Computed values

Sc2SnO4 (Pnma)
functional: an independent-particle absorption spectrum (r2SCAN, shifted to HSE06's gap)
long-wavelength birefringence in the independent-particle approximation: 0.152
spread of the absorption onset energy E_onset between polarisations: 0.17 eV
long-wavelength refractive index (IPA): 2.34
high-frequency dielectric constant ε∞ in the independent-particle approximation: 5.47
optical absorption coefficient α at 589 nm: 0.00 per μm
birefringence Δn at 589 nm for a photon energy below the direct gap: 0.218

Fe2CrVO6 (R3, No. 146)
functional: r2SCAN+U with independent particles and r2SCAN+U's gap, at long wavelengths
long-wavelength birefringence in the independent-particle approximation: 0.173
long-wavelength refractive index (IPA): 2.63

Mg6MnS8 (Fm-3m, No. 225)
functional: an independent-particle absorption spectrum (r2SCAN, shifted to HSE06's gap)
long-wavelength birefringence in the independent-particle approximation: 0.000
long-wavelength refractive index (IPA): 2.50
high-frequency dielectric constant ε∞ in the independent-particle approximation: 6.25
theoretical maximum solar cell efficiency for a film 100 nm thick: 14.8 %
calculated optical absorption edge minus bandgap: 0.47 eV

Ta2V4O9 (P-3c1, No. 165)
functional: r2SCAN+U with independent particles and r2SCAN+U's gap, at long wavelengths
long-wavelength birefringence in the independent-particle approximation: 0.123
long-wavelength refractive index (IPA): 2.56

Ba2FeScO6 (P6_3mc, No. 186)
functional: r2SCAN+U with independent particles and r2SCAN+U's gap, at long wavelengths
long-wavelength birefringence in the independent-particle approximation: 0.120
long-wavelength refractive index (IPA): 2.56

Ho2Te3 (Fddd)
functional: r2SCAN+rVV10 with independent particles and HSE06's gap, at long wavelengths
long-wavelength birefringence in the independent-particle approximation: 0.010
long-wavelength refractive index (IPA): 2.92

DyHfN2I (P3m1)
functional: r2SCAN with independent particles and G0W0's gap, at long wavelengths
long-wavelength birefringence in the independent-particle approximation: 0.129
long-wavelength refractive index (IPA): 2.44

ordered NaCuSe0.5S0.5 (P-6m2, No. 187)
functional: r2SCAN+rVV10 with independent particles and HSE06's gap, at long wavelengths
long-wavelength birefringence in the independent-particle approximation: 0.506
long-wavelength refractive index (IPA): 2.50